First-principles data

Crystal & System & Functional & Remark & Net spin moment of the cell [μB] & Largest spin moment on one atom [μB] \\
\hline
chalcostibite CuSbS2 & Ti_{Cu} defect, site fraction 1/8 & LDA & doubtful & 0.078 & 0.062 \\